* PtAu [P4/mmm], (110) surface, 6.0 Å film: GGA-PBE surface energy σ 1.32 J/m²
* PdNiGe2 [Pmn21], (100) surface, 3.5 Å film: r²SCAN (remark: doubtful: it includes the strain energy of another functional's geometry) surface energy σ 1.13 J/m²
* HfSiC2 [P3m1], (11-20) surface, 6.7 Å film: PW91 (remark: doubtful: it includes the strain energy of another functional's geometry) surface energy σ 1.40 J/m²
* Cs₂SnI₆ [Fm3̄m], (1 1 1) slab, t_film = 20.9 Å: PBE+D3 (remark: doubtful: it includes the strain energy of another functional's geometry) surface energy σ 0.15 J/m²
* β-Y₂Si₂O₇ [C2/m], (1 1 0) slab, t_film = 5.4 Å: LDA (remark: doubtful: it includes the strain energy of another functional's geometry) surface energy σ 1.48 J/m²
* Co₂Pd [I4/mmm], (1 1 0) slab, t_film = 9.4 Å: GGA-PBE surface energy σ 1.91 J/m²
* Na2LiN3O6 [Imm2], (010) surface, 10.3 Å film: r2SCAN+rVV10 (remark: doubtful: it includes the strain energy of another functional's geometry) surface energy σ 0.35 J/m²
* PtGe₂ [Pnnm], (0 1 0) slab, t_film = 12.4 Å: PET-OMat-S (machine-learned potential) surface energy σ 0.91 J/m²
* In [Im-3m], (001) surface, 11.4 Å film: PET-MAD-S 1.6 (machine-learned potential) surface energy σ 0.47 J/m² [measured: In (I4/mmm): mean surface energy = 0.63 J/m² (generally measured just below the melting point)]
* rock-salt HfC [Fm-3m], (001) surface, 7.0 Å film: MACE-MPA-0 (machine-learned potential) surface energy σ 1.99 J/m² [measured: HfC (phase not stated): mean surface energy = 1.825 J/m² (1773 K, multiphase equilibrium)]
* La3LuO6 [P3m1], (11-20) surface, 7.7 Å film: MACE-MPA-0 (machine-learned potential) surface energy σ 0.94 J/m²
* Cs₂PtC₂ [P3̄m1], (112̄0) slab, t_film = 8.6 Å: GGA-PBEsol surface energy σ 0.37 J/m²
* h-BN-type MgO, (101̄0) slab, t_film = 9.1 Å: GGA-PBE surface energy σ 1.07 J/m² [measured: MgO (Fm-3m): surface energy = 1.2 J/m² (experimental)]
* HfTiO₄ [P2₁2₁2], (0 1 0) slab, t_film = 7.6 Å: PET-OMat-S (machine-learned potential) surface energy σ 1.20 J/m²
* CsICl2 [R-3m], (11-20) surface, 12.0 Å film: PET-MAD-S 1.6 (machine-learned potential) surface energy σ 0.08 J/m²
* Ta₂NbC₃ [Immm], (0 0 1) slab, t_film = 19.0 Å: RPBE (remark: doubtful: it includes the strain energy of another functional's geometry) surface energy σ 3.22 J/m²
* rock-salt InN, (0 0 1) slab, t_film = 7.1 Å: PET-OMat-S (machine-learned potential) surface energy σ 0.67 J/m²
* Nb4N5 [I4/m], (001) surface, 6.4 Å film: GGA-PBEsol (remark: doubtful: it includes the strain energy of another functional's geometry) surface energy σ 1.47 J/m²
* L11 PtAg [R3̄m], (101̄0) slab, t_film = 6.5 Å: WC (remark: doubtful: it includes the strain energy of another functional's geometry) surface energy σ 1.64 J/m²
* WMoB₂ [I4̄m2], (1 0 0) slab, t_film = 4.7 Å: MACE-MPA-0 (machine-learned potential) surface energy σ 3.29 J/m²
* GaAlWO6 [P-421m], (100) surface, 9.2 Å film: GGA-PBE surface energy σ 0.96 J/m²
* TaW₂Mo [Cmm2], (0 1 0) slab, t_film = 11.3 Å: r²SCAN (remark: doubtful: it includes the strain energy of another functional's geometry) surface energy σ 3.12 J/m²
* TiSe [Pnma], (1 0 0) slab, t_film = 12.8 Å: PET-OMat-S (machine-learned potential) surface energy σ 1.44 J/m²
* ZrWN₂ [P6̄m2], (112̄0) slab, t_film = 5.5 Å: GGA-PBE (remark: doubtful: it includes the strain energy of another functional's geometry) surface energy σ 0.79 J/m²